Simulation summary

gaseous SiH2(NMe2)2, name: bis(dimethylamino)silane | ωB97M-V without VV10//ωB97X-D3(BJ) (remark: not checked against measurements) | rotationally averaged electronic polarisability in the static limit: 14.3 Å3
wurtzite AlN doped with 8.33% In on the cation sites, (0001) film, equibiaxial strain +3%, one SQS realization (Al$_{44}$In$_4$N$_{48}$), single polarization domain | r2SCAN meta-GGA (remark: the same calculation in r2SCAN+rVV10 missed its lab check) | effective d$_{33}$ of a film clamped by its substrate, along the film normal: 6.86 pm/V
rupture of the silicon–oxygen bond of the low-k organosilicate model compound Si(CH$_3$)$_2$(OH)-OSi(OH)$_3$ by the F⁻ anion in an aqueous medium, with 3 extra water molecules treated explicitly, 1 mol L⁻¹ etchant, direct pathway involving no adduct | B3LYP-D4/C-PCM (remark: this method missed its lab check; a lower path may exist) | ΔG(lower → upper point) at T = 25 °C using the barrier-determining pair from ωB97M-V: 122.6 kJ mol⁻¹
substitutional Rh on the Ni site in amorphous Ni$_{50}$Ta$_{50}$, arithmetic mean over sites | r2SCAN meta-GGA (remark: not checked against measurements; a learned potential made the glass; only 2 sites gave a value; sites were chosen for an easy hop of the host's atom) | E$_b$(solute–V_Ni), neighbouring pair, positive for attraction: 0.23 eV | E$_m$ (hop into adjacent Ni vacancy): 1.51 eV